Calculated properties

* TiPdAg2 (space group Pmmn): HSE06 calculated E_g 0.0 eV
* ordered NbZr0.5Ti0.5S2Se2 (space group C2/m): HSE06+D3(BJ) calculated E_g 0.0 eV
* BeZnGe2As4 (space group I-42m): PBEsol calculated E_g 0.0 eV
* Ba2LaTaO6 (space group C2/m), under biaxial strain of -3% in the (001) plane: PBEsol calculated E_g 3.4 eV
* CPb3 (space group P3m1): PBEsol calculated E_g 0.0 eV
* AlAs (aluminum arsenide) (space group P4_2/mnm): sX-LDA calculated E_g 1.8 eV; vs experiment: AlAs (F-43m): band gap 2.15 eV (300 K)
* Se (selenium) (space group Cmcm): optB86b-vdW calculated E_g 0.5 eV; vs experiment: Se (phase not stated): band gap 1.85 eV (298 K, indirect)
* Sc2P (space group P4/nmm): HSE06 calculated E_g 0.0 eV
* Sr3NiO4 (space group R-3c): PBEsol+DMFT calculated E_g 3.4 eV
* cubic strontium fluoride, strained +1.5% in shear between [001] and [110]: HSE06 calculated E_g 9.0 eV
* ScSnSbTe4 (space group R3m), +1% uniaxial strain along [0001]: HSEsol calculated E_g 0.7 eV
* SnPt2Se6 (space group P-3m1), under biaxial strain of +1.5% in the (0001) plane: r2SCAN+D3(BJ) calculated E_g 0.0 eV
* Ca2RhAgGa (space group Imm2): r2SCAN+SOC calculated E_g 0.0 eV
* sphalerite (zinc sulfide), under biaxial strain of -3% in the (111) plane: HSE06 calculated E_g 3.4 eV; vs experiment: unstrained ZnS (cubic, F-43m): band gap 3.67 eV (298 K)
* Ta2NbN3 (space group P-62c): HSE03+SOC calculated E_g 0.0 eV
* AlSb (aluminum antimonide) (space group P6_3/mmc), under biaxial strain of +1% in the (0001) plane: HSE06 calculated E_g 0.0 eV; vs experiment: unstrained AlSb (F-43m): band gap 1.65 eV (indirect)